Simulation summary

Cu (Fm-3m), interstitial He, most stable site, He next to 4 Cu
functional: r²SCAN
d$_{min}$(He-Cu): 1.85 Å
d(He–nearest ideal Cu site): 1.55 Å